First-principles data

Bi₇MnV₈O₃₂ in No. 1 by r2SCAN → modulus of elasticity in shear 34 GPa, modulus of elasticity in tension 89 GPa
ScIn₂S₄ in No. 166 by r2SCAN+rVV10 → modulus of elasticity in shear 10 GPa, modulus of elasticity in tension 27 GPa
AgIn₅Se₈ in No. 111 by r2SCAN+rVV10 → modulus of elasticity in shear 15 GPa, modulus of elasticity in tension 40 GPa
CaMnSe2 in R-3m by r2SCAN+rVV10 → modulus of elasticity in shear 36 GPa, modulus of elasticity in tension 91 GPa
Na₂Zn₃ in No. 166 by r2SCAN → modulus of elasticity in shear 13 GPa, modulus of elasticity in tension 34 GPa
ScGa₂ in No. 74 by r2SCAN → modulus of elasticity in shear 56 GPa, modulus of elasticity in tension 139 GPa
Co₄Zn in No. 87 by r2SCAN → modulus of elasticity in shear 72 GPa, modulus of elasticity in tension 192 GPa
GdSb2O4I in P4/mmm by r2SCAN → modulus of elasticity in shear 42 GPa, modulus of elasticity in tension 105 GPa
Mg₃Au₆In in No. 11 by r2SCAN → modulus of elasticity in shear 22 GPa, modulus of elasticity in tension 62 GPa
Ti₇Sn₄ in No. 12 by r2SCAN+rVV10 → modulus of elasticity in shear 61 GPa, modulus of elasticity in tension 154 GPa
Ta₃MoN₂ in No. 99 by r2SCAN → modulus of elasticity in shear 148 GPa, modulus of elasticity in tension 384 GPa
TiIrO₄ in No. 65 by r2SCAN → modulus of elasticity in shear 105 GPa, modulus of elasticity in tension 279 GPa
Dy₄Ni₃Ga in No. 25 by r2SCAN → modulus of elasticity in shear 26 GPa, modulus of elasticity in tension 70 GPa
HfSi2O6 in C2/c by r2SCAN → modulus of elasticity in shear 62 GPa, modulus of elasticity in tension 155 GPa
Sr₃Ir in No. 162 by r2SCAN+rVV10 → modulus of elasticity in shear 6 GPa, modulus of elasticity in tension 16 GPa
MnPd5S in P4/mmm by r2SCAN → modulus of elasticity in shear 50 GPa, modulus of elasticity in tension 135 GPa
ZrSnF₆ in No. 13 by r2SCAN → modulus of elasticity in shear 22 GPa, modulus of elasticity in tension 56 GPa
Ti₅CoSb₂ in No. 140 by r2SCAN → modulus of elasticity in shear 57 GPa, modulus of elasticity in tension 148 GPa
InMoO₄ in No. 65 by r2SCAN+rVV10 → modulus of elasticity in shear 86 GPa, modulus of elasticity in tension 228 GPa
Cu₈Al₁₅RhO₃₂ in No. 12 by r2SCAN+U → modulus of elasticity in shear 94 GPa, modulus of elasticity in tension 244 GPa
SrCa₃Mg₄Si₈O₂₄ in No. 3 by r2SCAN → modulus of elasticity in shear 74 GPa, modulus of elasticity in tension 183 GPa
LaZn₃Ga in No. 107 by r2SCAN → modulus of elasticity in shear 49 GPa, modulus of elasticity in tension 122 GPa
ZrFe₃Ge₂ in No. 59 by r2SCAN → modulus of elasticity in shear 49 GPa, modulus of elasticity in tension 130 GPa
PbNi(BO3)2 in R-3 by r2SCAN+U+rVV10 → modulus of elasticity in shear 77 GPa, modulus of elasticity in tension 201 GPa